We ran transition-state theory on r2SCAN+rVV10 on one He atom in amorphous SiO2 structure of typical density obtained via bond-switching moves (one amorphous cell, at its Si9O9 ring bottleneck, nearest atom 2.1 Å from the center in the gas-free matrix, minimum penetrant–matrix distance He–O 2.32 Å) (remark: this method missed its lab check on average over such films; the glass is a bond-switching model; uncertain by an order of magnitude or more; this model of silica is too open, and so too permeable) and found that its log10(P in mol/m/s/Pa) for the given cell, dilute-gas regime, 25 °C is -17.8, its log10(P in mol/m/s/Pa) for the given cell, dilute-gas regime, 200 °C is -16.0, its log10(P in mol/m/s/Pa) for the given cell, dilute-gas regime, 400 °C is -15.1 and its log10(P in mol/m/s/Pa) for the given cell, dilute-gas regime, 900 °C is -14.1.
We ran transition-state theory on r2SCAN+rVV10 on one He atom in methyl-terminated OSG (SiCOH) with Me/Si = 1.0 (Si22C22O33H66 cell) (bottleneck geometry for a single cell: centre to nearest atom of the empty glass 1.73 Å, shortest guest–glass separation He···H 2.23 Å) (remark: not checked against measurements; the glass is a bond-switching model; uncertain by an order of magnitude or more; a real film may be far more permeable) and found that its log10(P in mol/m/s/Pa) for the given cell, dilute-gas regime, 25 °C is -14.0, its log10(P in mol/m/s/Pa) for the given cell, dilute-gas regime, 200 °C is -13.4 and its log10(P in mol/m/s/Pa) for the given cell, dilute-gas regime, 400 °C is -13.1.